Computed values

Task: estimate the DD-PBE0 result for Ti substituting for Hf at the (011) twin boundary in monoclinic HfO2 (charge 0, one solute atom per 1.13 nm²) (remark: not checked against measurements; the cut leaves faces that lie above the crystal's plain ones).
Answer: Rice-Wang change in the work of separation per solute atom (negative if embrittling) (solute at its most stable site on either fracture surface) -0.44 eV

Task: estimate the PBEsol result for the band of the symmetric Hf-O stretch of O bonded to C and Hf (mixed with the O-C stretch of CH3 bonded to O; one mode per cell) at the reacting site after the step O-Hf(OMe)3* + H2S → O-Hf(OMe)2(SH)* + MeOH (earlier: Hf(OMe)4 monomer binds at O-H and loses OMe as MeOH) on OH-terminated α-cristobalite SiO2(101) with 4.9 single Si-OH groups per nm² (supercell cross-section 1.6 nm²) (remark: not checked against measurements; the product may have lower forms; less sure, as it couples to atoms that were held).
Answer: infrared intensity (per cell, field normal to the surface) 0.8 km/mol